DFT results

compound, symmetry, system, theory, remark, result
Sn5SSe3Te, "I4mm, no. 107", +1% [001] uniaxial strain, PET-OMAD-S (machine-learned potential), -, elastic strain energy 0.651 meV atom⁻¹; uniaxial stress (tension positive) 0.730 GPa
Al2MgO4, "R3m, no. 160", -1.2% [11-20] uniaxial strain, HSE, -, electron effective mass m* 0.42 m_0
Cu2Sb2O2SSe, "P4mm, no. 99", -, r2SCAN+D3(BJ), -, theoretical density 6.904 g/cm^3; ⟨dNN⟩ 2.307 Å; a 3.763 Å; length of lattice vector c 8.724 Å; avg. NN distance at the Sb site (4 neighbors) 2.243 Å
Pb3Ge2Sn, "I-4m2, no. 119", "biaxially strained by -2.25% in the (001) plane, cell otherwise fixed", GGA-PBEsol, -, electronic density of states near the Fermi level (within about 0.2 eV) 0.245 states/eV per atom; elastic strain energy 10.32 meV atom⁻¹; avg. in-plane stress (+ = tension) -2.169 GPa
CuFeAg2P2O8, "P-4, no. 81", keeping the Ag2FeCuAs2O8 lattice, DFT-LDA, -, magnetic moment 0.32 Bohr magnetons per atom
In2CoSi2, "C2/m, no. 12", -, r²SCAN, -, electronic density of states near the Fermi level (within about 0.2 eV) 0.464 states/eV per atom
BiCoZr3, "P21/m, no. 11", -, DFT-LDA, doubtful: it includes the strain energy of another functional's geometry, formation energy -0.40 eV/atom
NiCaO2, "P4/mmm, no. 123", -, optB88-vdW, -, magnetic moment 0.10 Bohr magnetons per atom
PbGe3, "P-4m2, no. 115", biaxially strained by +1% in the (110) plane, HSE, -, electronic density of states near the Fermi level (within about 0.2 eV) 0.047 states/eV per atom
Ni3Rh4, "Cm, no. 8", pressurized to 5 GPa, SevenNet-0 (machine-learned potential), -, mean atomic volume 12.8 Å³ per atom
TeP2O6F2, "P-3, no. 147", biaxially strained by +2% in the (0001) plane, r2SCAN+D3(BJ), -, elastic strain energy 1.125 meV atom⁻¹; avg. in-plane stress (+ = tension) 0.894 GPa
Sc3AsS, "P21/m, no. 11", -, OFR2, -, electronic density of states near the Fermi level (within about 0.2 eV) 0.591 states/eV per atom